Computed values

Formula & Space group & Theory & Result \\
\hline
Cu$_{3}$PS$_{4}$ (copper thiophosphate) & Pmn2$_{1}$ & HSE06 hybrid DFT & computed smallest valence-to-conduction band separation at the same k-point 2.37 eV \\
AgZnSi$_{3}$AsP$_{4}$ & P1 & HSE06 hybrid DFT & computed smallest valence-to-conduction band separation at the same k-point 1.97 eV; computed E$_{g}$^SOC 1.71 eV \\
SrFeO$_{4}$ (strontium ferrate(VI)) & I4$_{1}$/a & r2SCAN meta-GGA & computed smallest valence-to-conduction band separation at the same k-point 1.61 eV \\
cubic barium chloride & Fm$\bar{3}$m & HSE06 hybrid DFT & computed smallest valence-to-conduction band separation at the same k-point 6.94 eV; computed E$_{g}$^SOC 6.91 eV \\
Be2Si2C3 & I-4m2 & HSE06 hybrid DFT & computed smallest valence-to-conduction band separation at the same k-point 2.42 eV \\
Cd$_{4}$Mn$_{8}$Se$_{3}$S$_{9}$ & P$\bar{4}$m2 & HSE06 hybrid DFT & computed smallest valence-to-conduction band separation at the same k-point 2.06 eV \\
MnAlAsSe & Pmm2 & HSE06 hybrid DFT & computed smallest valence-to-conduction band separation at the same k-point 2.27 eV \\
Si$_{8}$Sb$_{6}$As$_{8}$Te$_{9}$ & P312 & HSE06 hybrid DFT & computed smallest valence-to-conduction band separation at the same k-point 0.97 eV \\